* half-Heusler VNiSn: r2SCAN magnetic moment 0.00 μB/atom